Simulation summary

When BaCdPF (space group P4/nmm) (temperature: 300, carriers: electrons, doping: 19) is calculated with r²SCAN, the electron mobility μ_e at 300 K along the second-highest-mobility axis (AMSET) is 92 cm² V⁻¹ s⁻¹, the relative contribution of polar optical phonons to electron scattering in the pure crystal at 300 K is 98 %, the polar optical phonon scattering rate of electrons in the pure crystal at 300 K is 87.1 per ps, the μ_n from AMSET at 300 K and 10¹⁹ electrons/cm³ is 99 cm² V⁻¹ s⁻¹, the electron conductivity σ_n at 300 K (10¹⁹ electrons/cm³, AMSET) is 158 S/cm and the n-type PF_max at 300 K (AMSET, best axis) is 7.6 μW/(cm K²).
We ran r²SCAN on Ba2NF (space group R-3m) (temperature: 300, carriers: electrons, doping: 19) and found that its electron mobility μ_e at 300 K along the second-highest-mobility axis (AMSET) is 18 cm² V⁻¹ s⁻¹, its relative contribution of polar optical phonons to electron scattering in the pure crystal at 300 K is 99 %, its polar optical phonon scattering rate of electrons in the pure crystal at 300 K is 164.1 per ps, its μ_n from AMSET at 300 K and 10¹⁹ electrons/cm³ is 45 cm² V⁻¹ s⁻¹, its electron conductivity σ_n at 300 K (10¹⁹ electrons/cm³, AMSET) is 72 S/cm and its n-type PF_max at 300 K (AMSET, best axis) is 19.6 μW/(cm K²).
We ran r²SCAN on AlAs2Na3 (space group #72) (temperature: 300, carriers: electrons, doping: 19) and found that its electron mobility μ_e at 300 K along the second-highest-mobility axis (AMSET) is 133 cm² V⁻¹ s⁻¹, its relative contribution of polar optical phonons to electron scattering in the pure crystal at 300 K is 100 %, its polar optical phonon scattering rate of electrons in the pure crystal at 300 K is 71.9 per ps, its μ_n from AMSET at 300 K and 10¹⁹ electrons/cm³ is 280 cm² V⁻¹ s⁻¹, its electron conductivity σ_n at 300 K (10¹⁹ electrons/cm³, AMSET) is 449 S/cm and its n-type PF_max at 300 K (AMSET, best axis) is 20.5 μW/(cm K²).
We ran r²SCAN on CaCd2P2 (space group P-3m1) (temperature: 300, carriers: electrons, doping: 19) and found that its electron mobility μ_e at 300 K along the second-highest-mobility axis (AMSET) is 430 cm² V⁻¹ s⁻¹, its relative contribution of polar optical phonons to electron scattering in the pure crystal at 300 K is 99 %, its polar optical phonon scattering rate of electrons in the pure crystal at 300 K is 26.9 per ps, its μ_n from AMSET at 300 K and 10¹⁹ electrons/cm³ is 315 cm² V⁻¹ s⁻¹, its electron conductivity σ_n at 300 K (10¹⁹ electrons/cm³, AMSET) is 505 S/cm and its n-type PF_max at 300 K (AMSET, best axis) is 15.9 μW/(cm K²).
We ran r²SCAN on Ca4O5Sr (space group #12) (temperature: 300, carriers: electrons, doping: 19) and found that its electron mobility μ_e at 300 K along the second-highest-mobility axis (AMSET) is 53 cm² V⁻¹ s⁻¹, its relative contribution of polar optical phonons to electron scattering in the pure crystal at 300 K is 98 %, its polar optical phonon scattering rate of electrons in the pure crystal at 300 K is 56.3 per ps, its μ_n from AMSET at 300 K and 10¹⁹ electrons/cm³ is 69 cm² V⁻¹ s⁻¹, its electron conductivity σ_n at 300 K (10¹⁹ electrons/cm³, AMSET) is 110 S/cm and its n-type PF_max at 300 K (AMSET, best axis) is 19.5 μW/(cm K²).
We ran r²SCAN on Cl4InNa (space group #13) (temperature: 300, carriers: electrons, doping: 19) and found that its electron mobility μ_e at 300 K along the second-highest-mobility axis (AMSET) is 11 cm² V⁻¹ s⁻¹, its relative contribution of polar optical phonons to electron scattering in the pure crystal at 300 K is 99 %, its polar optical phonon scattering rate of electrons in the pure crystal at 300 K is 273.7 per ps, its μ_n from AMSET at 300 K and 10¹⁹ electrons/cm³ is 25 cm² V⁻¹ s⁻¹, its electron conductivity σ_n at 300 K (10¹⁹ electrons/cm³, AMSET) is 40 S/cm and its n-type PF_max at 300 K (AMSET, best axis) is 3.1 μW/(cm K²).
We ran r²SCAN on delafossite AlCuO2 (space group #166) (temperature: 300, carriers: electrons, doping: 19) and found that its electron mobility μ_e at 300 K along the second-highest-mobility axis (AMSET) is 64 cm² V⁻¹ s⁻¹, its relative contribution of polar optical phonons to electron scattering in the pure crystal at 300 K is 60 %, its polar optical phonon scattering rate of electrons in the pure crystal at 300 K is 13.5 per ps, its μ_n from AMSET at 300 K and 10¹⁹ electrons/cm³ is 40 cm² V⁻¹ s⁻¹, its electron conductivity σ_n at 300 K (10¹⁹ electrons/cm³, AMSET) is 65 S/cm and its n-type PF_max at 300 K (AMSET, best axis) is 10.0 μW/(cm K²).
When O4SnZr (space group #65) (temperature: 300, carriers: electrons, doping: 19) is calculated with r²SCAN, the electron mobility μ_e at 300 K along the second-highest-mobility axis (AMSET) is 150 cm² V⁻¹ s⁻¹, the relative contribution of polar optical phonons to electron scattering in the pure crystal at 300 K is 97 %, the polar optical phonon scattering rate of electrons in the pure crystal at 300 K is 28.4 per ps, the μ_n from AMSET at 300 K and 10¹⁹ electrons/cm³ is 123 cm² V⁻¹ s⁻¹, the electron conductivity σ_n at 300 K (10¹⁹ electrons/cm³, AMSET) is 196 S/cm and the n-type PF_max at 300 K (AMSET, best axis) is 4.6 μW/(cm K²).